DFT results

beta-gallia in C2/m, No. 12, Ga-site Re, charge +2, spin 1, on the Ga site with 6 O at a mean 2.00 Å, about C1 symmetry, nucleus: Ga with 4 O at 1.81 to 1.90 Å, 3.42 Å from the atom with the most spin | r²SCAN on HSE06 geometries | nuclear quadrupole coupling constant (NQCC) of gallium-69 29.9 MHz | site spin magnetisation (Voronoi-cell integration) 0.006 electrons
wurtzite GaN in P63mc, Cd on Ga's site next to F on N's site, charge 0, spin 1/2, about C1 symmetry, nucleus: Ga with 4 N at 1.93 to 1.96 Å, 3.12 Å from the atom with the most spin | r²SCAN on HSE06 geometries (remark: this charge is never the stable one) | nuclear quadrupole coupling constant (NQCC) of gallium-69 2.97 MHz | site spin magnetisation (Voronoi-cell integration) 0.011 electrons
monoclinic InGaZnO4 (indium gallium zinc oxide) in P2/m, No. 10, Ga-site Rh, Ga and Zn ordered in rows, charge 0, spin 1, about Cs symmetry, nucleus: Ga with 5 O at 1.87 to 2.19 Å, 3.35 Å from the atom with the most spin, mean of 2 alike | DD-PBE0 on HSE06 geometries | nuclear quadrupole coupling constant (NQCC) of gallium-69 11.8 MHz | site spin magnetisation (Voronoi-cell integration) 0.007 electrons
MgO (magnesium monoxide), complex formed by Mg-site Ga and a Mg vacancy defect, charge 0, spin 1/2, about Cs symmetry, nucleus: Ga with 6 O at 1.95 to 2.13 Å, part of the defect, 4.6 Å from the atom with the most spin | r²SCAN on HSE06 geometries (remark: HSE06, which gave the structure, may spread the hole too far) | nuclear quadrupole coupling constant (NQCC) of gallium-69 -8.39 MHz | site spin magnetisation (Voronoi-cell integration) 0.000 electrons
monoclinic zirconium oxide, complex formed by O-site F and Zr-site Ga, charge -1, spin 1/2, on the O site with 3 Zr at a mean 2.09 Å, about C1 symmetry, nucleus: Ga with 3 O at 1.92 to 2.07 Å, part of the defect and with the most spin | HSE06 (remark: this charge is never the stable one) | nuclear quadrupole coupling constant (NQCC) of gallium-69 -22.8 MHz | asymmetry parameter of the electric-field-gradient (EFG) tensor 0.28 | site spin magnetisation (Voronoi-cell integration) 0.493 electrons | Ns↑ − Ns↓ in the atom's PAW sphere 0.375 electrons | Np↑ − Np↓ in the atom's PAW sphere 0.079 electrons | d-orbital spin population in the atom's PAW sphere -0.001 electrons